r²SCAN predicts that TaNb$_7$P$_8$ in Amm2 has a calculated HOMO-LUMO gap of 0.000 eV.
MACE-MPA-0 (machine-learned potential) gives TiMn$_2$Ga$_5$ in I4/mmm an average volume per atom of 14.5 Å3/atom.
r2SCAN+D3(BJ)-ATM predicts that the (11-20) surface of BaOsF6 in R-3 (11.2 Å film) has a net magnetization of 0.25 μB per atom.
PET-OMat-S (machine-learned potential) gives a neutral Ir vacancy (site 2 of 3) in W2Ru3Ir3 in Pm (32-atom cell, from the pure elements) an E$_f$ of 3.45 eV.
MACE-MPA-0 (machine-learned potential) predicts that the (001) surface of BaPdZn2 in Cmcm (3.8 Å film) has a surface energy of 0.69 J m⁻².
HSE gives the (1 0 1) surface of Ta$_2$Sn in I4/mmm (film 9.8 angstroms in thickness) (remark: doubtful: it includes the strain energy of another functional's geometry) a surface energy of 2.60 J m⁻².
MGGAC gives Pd$_4$AuCu in P4/mmm a N(E) within ~0.2 eV of E$_F$ of 1.137 states/eV per atom.
r²SCAN predicts that TaNb5Ga2N2 in Amm2 has an enthalpy of formation of -0.80 eV atom⁻¹.
GGA-PBEsol predicts that the (0 0 1) surface of CrCo$_4$ in I4/m (film 5.2 angstroms in thickness) (remark: doubtful) has a net magnetization of 0.65 μB per atom.
TM predicts that A15 Mo$_3$Sn in Pm$\bar{3}$n has a N(E) within ~0.4 eV of E$_F$ of 0.580 states/eV per atom.
PET-MAD-S 1.6 (machine-learned potential) predicts that Fr2RbSb in P63/mmc has a Hill-averaged shear modulus G$_H$ of 5.14 GPa, a modulus of elasticity (Hill average) of 13.57 GPa, a single-crystal elastic constant C11 of 18.38 GPa, a single-crystal elastic constant C12 of 10.07 GPa, a single-crystal elastic constant C13 of 7.07 GPa and a single-crystal elastic constant C33 of 29.50 GPa.
SCAN+rVV10 gives Pb2Ge5Se5Te2 in Imm2 (remark: doubtful: it includes the strain energy of another functional's geometry) an enthalpy of formation of -0.20 eV atom⁻¹.